Computed values

1. SrCaPd2Si2 in P4mm: hybrid DFT (HSE06) V/N 22 Å^3/atom
2. MoCoRh₅Ge in Pmmm, no. 47: HSEsol V/N 13 Å^3/atom
3. Hf4SnPbAs6 in I-42m, +0.8% biaxial strain in the (100) plane: hybrid DFT (HSE06) V/N 21 Å^3/atom
4. ordered Ta₀.₇₅Nb₀.₂₅ in Fm3̄m, no. 225: PET-OMAD-S (machine-learned potential) V/N 18 Å^3/atom